Calculated properties

LAK on r²SCAN geometries predicts that an O atom (bonded to 2 Ga and 1 Zn; to 1 In, 2 Ga and 1 Zn without the defect; 3.74 Å from the defect) at an O vacancy (charge +2; the missing O was bonded to 2 In and 1 Ga; nearest metals In at 2.1 Å, In at 2.2 Å, Ga at 2.2 Å, In at 3.2 Å and In at 3.9 Å) in amorphous In-Ga-Zn oxide (In:Ga:Zn = 4:1:1) (remark: such values missed their lab check; a learned potential made the glass) has a C_Q(¹⁷O) of 4.26 MHz. HISS predicts that amorphous indium gallium oxide (In:Ga = 1:5 in atomic ratio) with interstitial oxygen (site hosting a peroxo group at defect charge 0, one O having Ga neighbors at 2.00 and 2.02 Å, its partner Ga at 1.86 Å and In at 2.52 Å) (remark: a learned potential made the glass; not checked against measurements, and a related check on crystals missed; one site in one model) has a (0/−2) transition level below the conduction band of 1.51 eV and a (0/−2) transition level above the valence band of 2.76 eV. r²SCAN+rVV10 predicts that polar Pca2₁ HfO2 containing Mg on 6.25% of cation sites together with compensating O-site vacancies on 3.12% of O sites (single-domain (001) epitaxial film at 0% in-plane biaxial strain, single Hf30Mg2O62 SQS, 1 ∥ long axis, 3 ∥ polarization defined relative to the fluorite phase) (remark: not checked against measurements) has a stiffness coefficient C11 of 372 GPa, a stiffness coefficient C22 of 394 GPa, a stiffness coefficient C33 of 405 GPa, a stiffness coefficient C23 of 133 GPa, a stiffness coefficient C13 of 113 GPa and a stiffness coefficient C12 of 147 GPa. r²SCAN+rVV10 predicts that the reaction O-Hf(NEtMe)3* + NH3 → O-Hf(NH2)(NEtMe)2* + HNEtMe (co-reactant's ligand exchange; following O-H* + Hf(NEtMe)4 → O-Hf(NEtMe)3* + HNEtMe; the grafted Hf is bonded to one O and one OH of the surface) on silanol-terminated SiO2(101) in the α-cristobalite structure, αOH = 4.9 OH/nm² (single silanols only) (1.63 nm² supercell) (remark: other bonds change too) has a transition-state interatomic distance of the H–N bond made in the reaction of 1.28 Å, a transition-state interatomic distance of the Hf–N bond made in the reaction of 2.30 Å, a TS bond length of the N–H bond that is cleaved of 1.34 Å, a TS bond length of the Hf–N bond that is cleaved of 2.24 Å and a lower limit of the transition-state imaginary frequency of 1312 cm-1. r²SCAN ΔSCF predicts that an O atom (bonded to 3 Hf at 2.06 to 2.22 Å; 3.0 Å from the defect's centre; 3.2 Å into the monoclinic HfO2(001) from the electrode's outer plane) at interstitial O (2.1 Å into the monoclinic HfO2(001) from the electrode's outer plane) in a stack of Ti3AlC(001)/m-HfO2(001)/Ti3AlC(001) MIM structure (remark: atoms' shifts narrowly missed their lab check; one small model of the interface; includes a wider rearrangement of the stack; the stack's own moments are left out; the shift's zero is unsure by a few tenths of an eV) has an O 1s core-level shift relative to the mean binding energy 3 to 5.5 Å from the metal in defect-free monoclinic HfO2(001) of -0.44 eV. DFT-r2SCAN predicts that ruthenium segregated at the Cu(111)∥Ti(0001) coincidence interface (energetically preferred interstitial position, 0.66 nm² per solute atom, surface-cell ratio 4:3, rotation angle 30°, -0.6% and -0.6% strain applied to Ti) (remark: not checked against measurements; an idealized interface, with no sites tried inside the Ti) has a ΔE_seg (bulk Cu substitutional reference, negative = exothermic segregation) of 0.44 eV. DFT-HSE06 gives a Si dangling bond (backed by three Si) near the interface of SiO2 on Si(001) under 1.5% biaxial compression (located in Si, interface 2 at a distance of 0.9 Å) (remark: one site in one model; shallow levels aren't counted) a preferred charge state for a Fermi level at the Si valence-band edge of 0.00 e and a stable charge q with the Fermi energy at the bottom of the Si conduction band of -1 e. B2GP-PLYP-D3(BJ)//ωB97X-D3(BJ) predicts that the gas-phase dissociation TaMe3 → TaMe2 + CH3 (remark: not checked against measurements; a ground state's spin is unsure; spin-contaminated) has a dissociation energy at 0 K of 3.11 eV. HSE06 on r²SCAN geometries predicts that a Ga atom (bonded to 4 O; 3.00 Å from the defect) at an O vacancy holding one H (charge -1; as H on metal; the missing O was bonded to 2 In and 1 Zn; nearest metals Zn at 1.7 Å, In at 1.7 Å, In at 2.3 Å, Zn at 3.2 Å and In at 3.3 Å) in amorphous InGaZnO4 of low density (5.53 g/cm³) (remark: such values missed their lab check; a learned potential made the glass; metals trap two of the electrons, and in HSE06 such forms are almost never as stable as charge +1) has a gallium-71 quadrupolar coupling C_Q of 21.8 MHz. RPBE//rev-vdW-DF2 gives rutile-type ruthenium oxide (remark: not checked against measurements; open d shells are described poorly without a U) a harmonic formation enthalpy at 298 K relative to solid Ru and gaseous O2 at 1 bar of -0.820 eV/atom. DFT-r2SCAN gives an O atom (bonded to 2 In and 1 Ga; 2.96 Å from the defect) at an O vacancy (charge 0; the missing O was bonded to 3 In and 1 Ga; nearest metals Ga at 1.4 Å, In at 1.8 Å, In at 2.3 Å, In at 2.9 Å and Ga at 3.7 Å) in In-Ga-Zn oxide (amorphous, 3:2:1 metal atomic ratio) (remark: such values missed their lab check; a learned potential made the glass; the structure isn't a minimum in HSE06) a C_Q(¹⁷O) of 5.62 MHz and a ηQ of 0.06. LC-ωPBE predicts that an unsaturated bond on a Ga atom bonded to three N atoms, close to the interface of Si3N4 on the polar faces of Al0.25Ga0.75N (0.6 Å into the Al0.25Ga0.75N from interface 1, the metal face, (0001), of Al0.25Ga0.75N against Si3N4, total charge 0, reaction: among the atoms of Ga• + HF, a step that breaks Al-H and N-H and forms H-H) (remark: one path at one site in one model; a carrier stays in the bands, so the reacting atoms have another charge; not checked against measurements) has a total-energy change from separated reactants to separated products of -0.44 eV. PW6B95-D3(BJ)//ωB97X-D3(BJ) gives the gas-phase protolysis Ir(acac)(CO)2 + H2O2 → Ir(OOH)(CO)2 + Hacac (Hacac: acetylacetone (enol), acac: acetylacetonate) (remark: the same calculation in ωB97M-V missed its lab check on transition metals' reaction enthalpies) a ΔH_rxn at 298 K of 100.6 kJ/mol. a mean-field microkinetic model on rev-vdW-DF2 (worse than guessing on published processes) gives thermal ALD of TiAl on Al-terminated γ-TiAl(110) from TiCpCl3, then Al(N(CH3)2)3, then H2 (doses: 10 Pa for 2 s then 100 Pa for 10 s then 100 Pa for 10 s, with 5 s purges) (remark: this model missed its lab check; the model has no sink for the precursor's carbon, so any that stays limits growth; saturation is unsure, as dense layers rebuild the surface; no growth of TiAl, with solid TiC favoured; that may be false, as this functional puts deposition too far uphill; not yet steady) a net Al GPC at 300 °C of -0.068 atoms/nm², a net Ti GPC at 300 °C of 0.00 atoms/nm², a net Al GPC at 400 °C of -0.022 atoms/nm² and a net Ti GPC at 400 °C of 0.00 atoms/nm². DFT-r2SCAN gives the Σ77 (8-23)[11-2] symmetric tilt grain boundary in fcc Ir a minimum Ir-Ir distance of 2.45 Å. RPBE//rev-vdW-DF2 predicts that the reaction Ru(cymene)(tmm)* → Ru(cyclo[C(CH(CH3)2)CHCHC(CH2)CHCH])(tmm)* + H* on Ru(0001) (cymene: p-cymene, tmm: trimethylenemethane) (remark: the reactant is unbound in this method, so this means little) has an energy barrier for the surface reaction from the adsorbed initial state of 0.38 eV. DFT-r2SCAN gives an O atom (bonded to 3 In; 2.94 Å from the defect) at interstitial H (charge -1; as a hydroxyl; nearest metals In at 2.5 Å, In at 2.6 Å, In at 2.6 Å, In at 2.7 Å and In at 3.0 Å) in amorphous In-Zn mixed oxide with a molar In-to-Zn ratio of 5:1 (remark: not checked against measurements; a learned potential made the glass; it may ionize in a larger cell; metals trap two of the electrons, and in HSE06 such forms are almost never as stable as charge +1; includes a lasting rearrangement of the glass; without the cell's charged background, about 0.2 eV higher per unit of positive charge; with the core hole its sign may differ) an initial-state oxygen 1s core-electron binding energy minus its mean value in the film without defects of -0.42 eV and an initial-state contribution to the O 1s binding energy shift, referenced to the same atom with no defect present of -0.07 eV. DFT-r2SCAN gives a Zn atom (bonded to 3 O; 3.65 Å from the defect) at interstitial H (charge +1; as a hydroxyl; nearest metals In at 2.6 Å, Zn at 2.7 Å, In at 2.7 Å, In at 2.7 Å and In at 2.8 Å) in In-Ga-Zn oxide (amorphous, 2:1:2 metal atomic ratio) (remark: such values missed their lab check; a learned potential made the glass) a ⁶⁷Zn quadrupole coupling constant (C_Q) of 55.1 MHz and a ηQ of 0.16. DFT-HSE06 predicts that Li_Mg in magnesium aluminium oxide spinel (Fd-3m, cubic) (chemical potentials referenced to the elemental phases) (remark: a lower state may be missing; not checked against measurements) has a formation energy ΔEf with the Fermi level at the center of the bandgap of 1.76 eV, a defect charge state q (EF at midgap) of -1 e, a formation energy at the VBM for charge state +1 of 4.37 eV, a formation energy at the VBM for charge state 0 of 4.40 eV and a formation energy at the VBM for charge state -1 of 5.35 eV. RPA@PBEsol//r²SCAN+rVV10 predicts that SiCl4 adsorbed on fluorinated bixbyite In2O3(111), with 3.4 bridging F per nm² (coverage 0.56 per nm², intact) (remark: not checked against measurements; at best metastable, as a reacted form is lower in r2SCAN+rVV10; a bond of the surface opens) has an Ead (negative values indicate attraction to the surface) of -0.72 eV. r²SCAN+rVV10 gives P21/c HfO2 with 6.25% of the cations replaced by Lu and 6.25% by Ta (σ = 0, single SQS configuration, Hf28Lu2Ta2O64) an effective coordination number of oxygen of 3.4 and an average bond length of O of 2.124 Å. PBEsol ΔSCF on r²SCAN geometries gives a V_Si-Sb_Si pair in Si (elemental silicon) (charge -1, atom: Si with 3 Si at 2.34 to 2.39 Å and 1 Sb at 2.83 Å, 2.3 Å from the defect) (remark: such values missed their lab check; the ground state's spin is unsure; one k-point can split like atoms by about 0.3 eV; the frozen core may make Si's shifts 10 to 20% too large; less sure, as charge may have moved towards the hole) a Si 2p core-level shift relative to the perfect crystal of -0.67 eV. transition-state theory on rev-vdW-DF2//r²SCAN+rVV10 gives the reaction H2O(g) → OH* + H* (dissociative adsorption; OH goes to the Si atom and H to the C atom) at an atom of a step's edge and a top atom bonded to it (bare Si and bare C) on otherwise hydrogen-covered (000-1) face of 4H-SiC with bilayer steps (2.62 nm² supercell) (remark: r2SCAN+rVV10 missed its lab check on barriers) a log10(rate/s⁻¹) per free site from the gas at 1 Torr, 1100 °C of 4.7, a log10(rate/s⁻¹) per free site from the gas at 1 Torr, 1350 °C of 4.4 and a log10(rate/s⁻¹) per free site from the gas at 1 Torr, 1600 °C of 4.2. PBEsol on r²SCAN+rVV10 geometries predicts that anatase-type TiO2 doped with 1 Ti-site Nd and 1 O-site F per 8 formula units (energetically most favorable arrangement found, no external stress, Cm space group, axes of the anatase parent cell with a ≤ b) (remark: not checked against measurements; its symmetry isn't settled) has a mean Born effective charge Z*aa of Ti of 5.94 e, a site-averaged b-axis Born effective charge of titanium of 6.40 e, an average dynamical effective charge of titanium in the c direction of 5.51 e, a mean Born effective charge Z*aa of Nd of 3.58 e, a site-averaged b-axis Born effective charge of neodymium of 4.31 e and an average dynamical effective charge of neodymium in the c direction of 4.50 e. r²SCAN ΔSCF on r²SCAN+rVV10 geometries predicts that a C atom (bonded to 3 F and C) of intact adsorbed CF3COOH on clean Cu(111) surface (adsorbed at an areal density of 1.14/nm²) (remark: not checked against measurements; a charge-transfer final state, so the main line may lie higher) has a C 1s core-level shift relative to C bonded to 3 F and one C in gas-phase CF3COOH after adding the work function of the adsorbate-free surface of -1.80 eV and a final-state contribution to the C 1s core-level shift relative to C bonded to 3 F and C in gas-phase CF3COOH after adding the work function of the adsorbate-free surface of -2.18 eV. harmonic transition-state theory on rev-vdW-DF2 gives the bond scission of adsorbed AlHCl2 that gives AlCl2* and H* on rhodium (111) (remark: this method missed its lab check on barriers) a base-10 logarithm of the per-site reverse rate constant in s⁻¹ at 300 °C and unit coverages of 12.7 and a reactive sticking coefficient at 300 °C (log10) of 0.0. DFT-r2SCAN predicts that an O atom (bonded to 2 Ga and 1 Zn; 3.86 Å from the defect) at interstitial H (charge -1; as a hydroxyl; nearest metals Zn at 2.4 Å, Zn at 2.5 Å, In at 2.7 Å, Zn at 2.8 Å and Zn at 3.3 Å) in In-Ga-Zn oxide (amorphous, 1:1:2 metal atomic ratio) (remark: not checked against measurements; a learned potential made the glass; metals trap two of the electrons, and in HSE06 such forms are almost never as stable as charge +1; includes a lasting rearrangement of the glass; without the cell's charged background, about 0.2 eV higher per unit of positive charge; with the core hole its sign may differ) has an initial-state oxygen 1s core-electron binding energy minus its mean value in the film without defects of 0.00 eV and an initial-state contribution to the O 1s binding energy shift, referenced to the same atom with no defect present of -0.07 eV. DFT-r2SCAN predicts that a Ga atom (with a share of the trapped electrons; neighbours O at 1.87, 1.90 and 1.92 Å; nearest metal Ga at 2.47 Å; 3.35 Å from the defect) at interstitial H (charge -1; as a hydroxyl; nearest metals Ga at 2.4 Å, Ga at 2.4 Å, Zn at 2.9 Å, Ga at 2.9 Å and Ga at 3.3 Å) in amorphous Ga-Zn mixed oxide with a molar Ga-to-Zn ratio of 5:1 (remark: a learned potential made the glass; metals trap two of the electrons, and in HSE06 such forms are almost never as stable as charge +1) has a change in s-orbital occupation in the atomic sphere relative to the same atom in the defect-free structure of 0.06. DFT-r2SCAN predicts that Li interstitial at the (111) ISF in AlAs (aluminium arsenide) (F-43m, cubic) (q = +1) has a Q_Bader(Li), lowest-energy fault site of 0.88 e, a nearest-neighbor distance of Li at the most stable fault site of 2.592 Å, a QTAIM charge of Li at a site remote from the fault of 0.86 e and a shortest interatomic distance to Li at a site far from the fault of 2.482 Å. transition-state theory on HSE06-D3(BJ)//r²SCAN+rVV10 gives the reaction O-H* + GaMe3 → O-GaMe2* + CH4 (GaMe3 = trimethylgallium) at a full inhibitor layer of aniline (bound by aniline + OH* → C6H6N* + H2O; 4.5 per nm²) on amorphous Al2O3 with 7.2 OH per nm² (1.11 nm² cell, gas at 10 Pa) (remark: not checked against measurements; one patch of a glass that a learned potential made; the slab has a lower form; with estimated vibrations) an Arrhenius activation energy of the reaction from the adsorbed state at 250 °C of 1.47 eV, a decadic logarithm of the rate coefficient in s⁻¹ for reaction out of the adsorbed state at 250 °C of -5.6, a log10 of the back-reaction rate constant in s⁻¹ at 250 °C of 2.6 and a lg of the reactive collision probability at the surface at 250 °C of -18.6. ωB97M-V//ωB97X-D3(BJ) gives the gas-phase dissociation SnF4(thf) → SnF3(thf) + F (thf: tetrahydrofuran) (remark: not checked against measurements) a dissociation energy at 0 K of 4.79 eV. rev-vdW-DF2 gives the reaction Ti(CH3NCH2)(N(CH3)2)2(Cp)* → Ti(N(CH3)2)2(Cp)* + CH3NCH2* on Si-terminated C49-TiSi2(021) (axes a < c < b) (remark: this method puts whole depositions too far uphill) a reaction energy with each species adsorbed separately of -0.91 eV.